Simulation summary

We ran PET-OMat-S (machine-learned potential) on HgGa4As4S in R3m and found that its elastic stiffness coefficient c44 is 29.30 GPa, its Poisson's ratio (Voigt–Reuss–Hill average) is 0.257, its aggregate compressional wave velocity VP is 4.253 km/s, its transverse sound velocity vt of the polycrystalline aggregate is 2.433 km/s and its ΘD (elastic) is 277.6 K.
When TiTa7 in P4/mmm (+2% uniaxial strain along [001], other dimensions held) is calculated with r²SCAN, the mean nearest-neighbor separation is 2.873 angstrom, the minimum first-shell coordination distance d_min of Ti is 2.887 angstrom and the first-shell Ti bond distance (max.) is 2.887 angstrom.
We ran MGGAC on cubic Hf3N4 (-2.4% uniaxial strain along [111]) and found that its electron effective mass is 0.42 mₑ.
When cubic double perovskite Sr2AlTaO6 (-2% uniaxial strain along [110]) is calculated with GGA-PBEsol, the strong-absorption edge at α = 10 × 10⁴ cm⁻¹ is 4.437 eV, the reflectance at 589 nm is 13.78 %, the real refractive index (589 nm) is 2.180, the extinction coefficient κ (λ = 589 nm) is 0.000, the real refractive index (193 nm) is 1.986 and the extinction coefficient κ (λ = 193 nm) is 0.563.
When Rh4Co2In2BC in I4/mmm is calculated with vdW-DF-C09, the DOS within ~0.2 eV of EF is 0.618 states/eV per atom, the spin polarization P close to the Fermi level is -43.33 % and the maximum local spin moment is 0.431 μB.
We ran r²SCAN on CoNi2Si4 in R-3m (on the lattice of CoNi2Ge4) and found that its mean nearest-neighbor separation is 2.377 angstrom and its Si-site bond distance averaged over the first neighbor shell is 2.466 angstrom.
When MgAgAs-type ErPdSb is calculated with WC, the DOS within ~0.2 eV of EF is 6.065 states/eV per atom, the average electron speed at the Fermi level is 0.363 10⁵ m/s, the spin polarization P close to the Fermi level is -95.06 % and the maximum local spin moment is 2.571 μB.
We ran HSE on Cd3Be3Se2Te4 in Cm and found that its density is 5.427 g/cc, its mean nearest-neighbor separation is 2.430 angstrom, its lattice parameter a is 15.69 angstrom, its b is 4.162 angstrom, its lattice constant c is 10.03 angstrom and its β (conventional cell) is 105.3 degrees.
We ran HSE on SrZrSb2 in R-3m (remark: doubtful: it includes the strain energy of another functional's geometry) and found that its formation energy per atom is -0.96 eV per atom.
We ran r²SCAN on Zr6RuRh in I4/mmm (-1.2% biaxial strain in the (001) plane) and found that its DOS within ~0.2 eV of EF is 0.916 states/eV per atom, its strain energy per atom is 3.613 meV/atom and its direction-averaged in-plane stress σip (positive for tension) is -2.401 GPa.
When CdRuNi2C in P4/mmm (+4.5% uniaxial strain along [100]) is calculated with MACE-MPA-0 (machine-learned potential), the strain energy per atom is 11.44 meV/atom and the σ (uniaxial, tension positive) is 6.426 GPa.
When Zr4HgC2Bi in P-6m2 is calculated with r²SCAN, the DOS within ~0.2 eV of EF is 0.479 states/eV per atom.
We ran r²SCAN on CdMg5S5Se in P3m1 and found that its calculated band-gap energy is 2.85 eV.
When hexagonal Ga2S3 in P6_1 is calculated with r2SCAN0, the calculated min. direct gap is 3.949 eV. In experiments on Ga2S3 (Cc), the band gap is 3.2 eV.
We ran r²SCAN on Ta5WMn4 in P4/mmm (at 3 GPa) and found that its cell volume per atom is 14.5 Å³ per atom.
When Al4PAsSb2 in Cm (-1.5% uniaxial strain along [001]) is calculated with GGA-PBEsol, the hole eff. mass (directional harmonic avg.) is 0.228 mₑ, the strain energy per atom is 1.645 meV/atom and the σ (uniaxial, tension positive) is -1.359 GPa.
When C32H22Br2O2 in P-1 (at 2 GPa) is calculated with HSE06+D3(BJ), the calculated band-gap energy is 3.65 eV.
We ran MACE-MPA-0 (machine-learned potential) on TiTa2Si2 in P4/mbm and found that its Voigt–Reuss–Hill shear modulus is 124.3 GPa, its aggregate Young's modulus Y (VRH) is 309.7 GPa, its elastic stiffness coefficient c11 is 325.2 GPa, its elastic stiffness coefficient c12 is 118.1 GPa, its elastic stiffness coefficient c13 is 151.4 GPa and its elastic stiffness coefficient c33 is 335.2 GPa.
We ran r2SCAN-L on RuPd2NiSi4 in Pm (+1% uniaxial strain along [010]) and found that its DOS within ~0.2 eV of EF is 0.252 states/eV per atom.
When Ca3LuNP2 in Immm is calculated with TASK, the hole eff. mass (directional harmonic avg.) is 0.326 mₑ.
When V5In in Cmmm is calculated with GGA-PBEsol, the K0 is 173 GPa.
We ran r²SCAN on La7YO12 in Pm (-1.6% biaxial strain in the (001) plane) and found that its strain energy per atom is 5.894 meV/atom and its direction-averaged in-plane stress σip (positive for tension) is -3.694 GPa.
We ran MACE-MPA-0 (machine-learned potential) on RbZn4P3 in R-3m and found that its lowest Γ-point phonon frequency excluding acoustic modes (imaginary reported as negative) is 44.35 cm^-1.
We ran HSE on Cd2Hg2S3Te in Pmmm (remark: doubtful: it includes the strain energy of another functional's geometry) and found that its formation energy per atom is -0.25 eV per atom.